Task: estimate the ωB97X-D3(BJ) result for gaseous Mo(SiH3)F5⁺ (doublet, rearranged, cation of: pentafluoro(silyl)molybdenum).
Answer: Hirshfeld charge on the Mo atom 1.20 e, least positive Hirshfeld charge on one F atom -0.14 e, most positive Hirshfeld charge on one F atom -0.11 e, Hirshfeld spin population on the Mo atom 0.79, lowest Hirshfeld spin population on one F atom 0.01 and highest Hirshfeld spin population on one F atom 0.09

Task: estimate the ωB97X-D3(BJ) result for gaseous MoO2Cl(OtBu)⁻ (doublet, anion of: (tert-butoxo)chlorodioxomolybdenum).
Answer: Hirshfeld charge on the Mo atom 0.71 e, Hirshfeld charge on each lone O on the central Mo -0.48 e, Hirshfeld charge on the Cl atom -0.39 e, Hirshfeld charge on the tert-butoxo ligand -0.37 e, Hirshfeld spin population on the Mo atom 0.78 and Hirshfeld spin population on each lone O on the central Mo 0.03